Computed values

Formula, System, Theory, Remark, ¹⁷O NMR quadrupolar coupling parameter C_Q [MHz]
reduced-density amorphous InGaZnO₄ (ρ = 5.24 g cm⁻³), "O atom (bonded to 1 In and 2 Ga; 2.96 Å from the defect) at interstitial H (charge -1; as a hydroxyl; nearest metals Zn at 2.5 Å, Ga at 2.7 Å, In at 2.9 Å, Ga at 3.3 Å and Ga at 3.6 Å)", LAK on r2SCAN geometries, "such values missed their lab check; a learned potential made the glass; metals trap two of the electrons, and in HSE06 such forms are almost never as stable as charge +1; includes a lasting rearrangement of the glass", 5.37